1. IrPdPt6 (P4/mmm): DFT-r2SCAN volume 15.1 Å³ per atom
2. PrNHCl (P6_3mc): DFT-r2SCAN mean Bader charge (Pr) 2.07 e, mean Bader charge (N) -1.62 e, mean Bader charge (H) 0.35 e, mean Bader charge (Cl) -0.80 e